DFT results

| crystal | case | method | remark | result |
|---|---|---|---|---|
| HfO2 (amorphous, 6.7 surface F per nm²) | reaction [C4H9S]* + MoO2Cl2 → Cl* + [C4H9S]MoO2Cl at a full inhibitor layer of butanethiol (bound by BuSH + F* → C4H9S* + HF; 4.2 per nm²), less one molecule per cell,, surface cell area 1.19 nm², p = 10 Pa | transition-state theory on HSE06-D3(BJ)//r²SCAN+rVV10 | not checked against measurements; one patch of a glass that a learned potential made; other bonds change too; the slab has a lower form; with estimated vibrations | E_A (Arrhenius) for volatile product desorption at 400 °C 1.30 eV; 400 °C desorption rate constant of the gaseous product, as log10(k/s⁻¹) 9.8 |
| α-cristobalite SiO2(101) with 4.9 NH2 per nm² | methoxo(methyl)bis(methylcyclopentadienyl)hafnium adsorbed, 1.63 nm² cell | r²SCAN+rVV10 | the slab has a lower form; the surface is metastable, as it has a lower form | μ_cell(after adsorption) − μ_cell(before adsorption), positive for the positive end outward -0.47 e Å; ZPE correction to the adsorption energy 0.03 eV; entropy of adsorption in the harmonic approximation at 250 °C and 1 bar -205 J/(mol K) |
| bare Cu(111) slab | reaction Hf(NMe2)4 → Hf(NMe2)3* + NMe2* (Hf(NMe2)4 = tetrakis(dimethylamido)hafnium) at a full inhibitor layer of butanoic acid (bound by nPrCOOH → C4H7O2* + ½ H2; 6.1 per nm²), less one molecule per cell,, slab cell with a surface area of 1.48 nm² | rev-vdW-DF2//r²SCAN+rVV10 | not checked against measurements; a surface atom is drawn up, over an unknown barrier; the inhibitors move aside, over an unknown barrier | E(adsorbed products) − E(separated reactants) 2.29 eV |
| bare Ru(0001) slab | bis(cyclopentadienyl)cobalt adsorbed on a full inhibitor layer of bis(dimethylamino)dimethylsilane (bound by SiMe2(NMe2)2 → SiC6H17N2* + ½ H2; 1.9 per nm²), surface cell area 1.57 nm², p = 10 Pa | transition-state theory on optB88-vdW//r²SCAN+rVV10 | not checked against measurements; with estimated vibrations | lg θ_eq for molecular adsorption at 250 °C, with no reactions considered -5.1 |
| clean (100) surface of TiN | diethylzinc adsorbed on a full inhibitor layer of butanethiol (bound by BuSH → C4H9S* + ½ H2; 5.6 per nm²), less one molecule per cell,, slab cell with a surface area of 1.78 nm² | r²SCAN+rVV10 | not checked against measurements; the reference layer relaxed to a lower form | molecular E_ads, negative for exothermic adsorption -0.51 eV |
| bare W(110) | MoF6 adsorbed on a full inhibitor layer of butanal (bound by butanal → C4H7O* + ½ H2; 4.0 per nm²), 1.48 nm² cell | transition-state theory on r²SCAN+rVV10 | not checked against measurements; the adsorbed precursor is ionized, so this holds only at about one per cell; with estimated vibrations | Arrhenius E_a for molecular desorption at 400 °C 1.02 eV; log10 of the frequency factor for molecular desorption in s⁻¹ at 400 °C 15.3; log10[k_des,mol (s⁻¹)] at 250 °C 5.4; log10[k_des,mol (s⁻¹)] at 400 °C 7.7; log10[k_des,mol (s⁻¹)] at 550 °C 9.0 |